Simulation summary

* CoRuNiAl in No. 123, superlattice with a 2 + 2 repeat: TM mean density of states in a window of roughly ±0.4 eV centred on E<sub>F</sub> 0.898 states/eV per atom, spin polarization ratio near the Fermi energy -16.76 %, maximum site-projected spin moment 1.183 Bohr magnetons
* CaAsH in No. 160: BLYP harmonic mean of the directional hole effective masses 0.263 m0
* CoVSe<sub>3</sub> in No. 11: WC mean density of states in a window of roughly ±0.4 eV centred on E<sub>F</sub> 0.662 states/eV per atom
* ZnSnGePBi in P1: rSCAN (remark: doubtful: it includes the strain energy of another functional's geometry) ΔE<sub>f</sub> 0.1 eV atom⁻¹